HSE06 + one-dimensional multiphonon theory predicts that a Ti atom occupying a Cd lattice site in cubic CdTe (M_tot = 1 μ_B at q = +1, M_tot = 2 μ_B at q = 0) (remark: other routes probably dominate; such values missed their lab check badly, and real capture can be far faster) has a direct NMP hole capture cross section, 450 K, charge state 0 of 2.3e-23 cm², a hole capture coefficient C_p at room temperature by direct multiphonon capture, initial charge state 0 of 4.3e-17 cm³/s and a thermal activation energy of σ_p near 300 K, hole capture by the defect in charge state 0 of 0.14 eV.